Compound  Case  Method  Remark  Result
a-SiO2 with an OH site density of 4.1 sites/nm²  reaction [C6H5O3P]H* + MoCl5 → [C6H5O3P]MoCl4* + HCl at a full inhibitor layer of phenylphosphonic acid (bound by PhPO3H2 + OH* → PC6H6O3* + H2O; 3.4 per nm²), 1.45 nm² supercell, gas pressure 10 Pa  transition-state theory on r²SCAN+rVV10  not checked against measurements; from a constrained structure, not a true saddle; one patch of a glass that a learned potential made; the products lie above the transition state; the slab has a lower form; with estimated vibrations  Arrhenius activation energy of the reaction from the adsorbed state (400 °C) 0.52 eV; log10 of the prefactor of the reaction from the adsorbed state in s⁻¹ (400 °C) 12.2; log10 of the rate constant of the reaction from the adsorbed state in s⁻¹ (400 °C) 8.3; log10 of the reaction probability per collision (400 °C) -8.1
amorphous Si3N4 with 4.3 NH2 and 4.3 NH per nm²  reaction [C4H7O2]* + Mo(CO)6 → [C4H7O2]Mo(CO)5* + CO at a full inhibitor layer of butanoic acid (bound by nPrCOOH + NH2* → C4H7O2* + NH3; 4.3 per nm²), 1.16 nm² cell, gas at 10 Pa  transition-state theory on ωB97M-V//r²SCAN+rVV10  not checked against measurements; its edge-sharing tetrahedra may be unusually reactive; one patch of a glass that a learned potential made; the slab has a lower form; with estimated vibrations  Arrhenius activation energy of the reaction from the adsorbed state (250 °C) 1.33 eV; log10 of the rate constant of the reaction from the adsorbed state in s⁻¹ (250 °C) -0.6; log10 of the reverse rate constant in s⁻¹ (250 °C) 6.4; log10 of the reaction probability per collision (250 °C) -12.5
W(110) (clean surface)  reaction MoCl5 → MoCl4* + Cl* at a full inhibitor layer of trimethoxy(propyl)silane (bound by Si(nPr)(OMe)3 → SiC5H13O2* + CH2O* + ½ H2; 2.0 per nm²), less one molecule per cell,, 1.48 nm² supercell, gas pressure 10 Pa  transition-state theory on optB88-vdW//r²SCAN+rVV10  not checked against measurements; from a constrained structure, not a true saddle; its electronic state is in doubt; other bonds change too; the reference layer relaxed to a lower form; with estimated vibrations  Arrhenius activation energy of the reaction from the adsorbed state (400 °C) 0.63 eV; log10 of the rate constant of the reaction from the adsorbed state in s⁻¹ (400 °C) 8.5; log10 of the forward rate per site in s⁻¹, ignoring the reverse reaction (400 °C) 4.1
Ru(0001) (clean surface)  reaction [C2H2N3]H* + HfCp(NMe2)3 → [C2H2N3]Hf(C5H5)(NMe2)2* + HNMe2 (HfCp(NMe2)3 = (cyclopentadienyl)tris(dimethylamido)hafnium) at a full inhibitor layer of 1,2,4-triazole (bound by triazole → C2H3N3*; 3.8 per nm²), less one molecule per cell,, 1.57 nm² supercell, gas pressure 10 Pa  transition-state theory on rev-vdW-DF2//r²SCAN+rVV10  not checked against measurements; an unconfirmed saddle; with estimated vibrations  Arrhenius activation energy of the reaction from the adsorbed state (250 °C) 0.26 eV; log10 of the rate constant of the reaction from the adsorbed state in s⁻¹ (250 °C) 5.8; log10 of the reverse rate constant in s⁻¹ (250 °C) 7.1; log10 of the reaction probability per collision (250 °C) -4.3